{"formula": "amorphous mixed oxide of indium, gallium and zinc in the atomic proportions 2:1:2", "case": "Zn atom (neighbours O at 1.93, 1.94 and 1.97 Å; H at 1.63 Å; nearest metal Zn at 3.06 Å; 1.63 Å from the defect) at interstitial H (charge -1; as H on metal; nearest metals Zn at 1.6 Å, In at 1.9 Å, Ga at 3.4 Å, Zn at 3.5 Å and Zn at 3.5 Å)", "xc": "HSE06 on r2SCAN geometries", "remark": "such values missed their lab check; a learned potential made the glass; usually not the lowest form at this charge", "quadrupole coupling C_Q of ⁶⁷Zn [MHz]": 5.5, "field-gradient asymmetry η": 0.75}
{"formula": "amorphous indium-zinc oxide (1:3 In:Zn)", "case": "Zn atom (bonded to 4 O; 2.80 Å from the defect) at an O vacancy holding one H (charge -1; as H on metal; the missing O was bonded to 1 In and 3 Zn; nearest metals Zn at 1.3 Å, In at 2.0 Å, Zn at 2.1 Å, Zn at 2.3 Å and Zn at 3.1 Å)", "xc": "LAK on r2SCAN geometries", "remark": "such values missed their lab check; a learned potential made the glass; it may ionize in a larger cell; metals trap two of the electrons, and in HSE06 such forms are almost never as stable as charge +1", "quadrupole coupling C_Q of ⁶⁷Zn [MHz]": 31.3}
{"formula": "amorphous mixed oxide of indium, gallium and zinc in the atomic proportions 5:1:6", "case": "Zn atom (bonded to 4 O at 1.92 to 2.03 Å), undefected host, quenched structure no. 5", "xc": "r2SCAN meta-GGA", "remark": "such values missed their lab check; a learned potential made the glass", "quadrupole coupling C_Q of ⁶⁷Zn [MHz]": 18.0, "field-gradient asymmetry η": 0.28}
{"formula": "amorphous mixed oxide of indium, gallium and zinc in the atomic proportions 1:1:2", "case": "Zn atom (bonded to 5 O at 1.97 to 2.18 Å), undefected host, quenched structure no. 7", "xc": "HSE06 on r2SCAN geometries", "remark": "such values missed their lab check; a learned potential made the glass", "quadrupole coupling C_Q of ⁶⁷Zn [MHz]": 19.0}